DFT results

The reaction O-Si(OEt)3* + H2 → O-SiH(OEt)2* + EtOH (co-reactant's ligand exchange; following O-H* + Si(OEt)4 → O-Si(OEt)3* + EtOH; the grafted Si is bonded to one O of the surface) on hydroxylated α-cristobalite SiO2(101) (single silanols, 4.9 OH/nm²) (periodic cell with a 1.63 nm² cross section) was studied in r2SCAN+rVV10 (remark: not checked against measurements), where its reactant adsorption energy (negative if bound) equals -0.06 eV, its ΔE_rxn (separated reactants → separated products) equals 1.32 eV, its pre-desorption reaction energy E_rxn (vs. separated reactants) equals 0.80 eV and its ΔE for desorption of the volatile product equals 0.52 eV.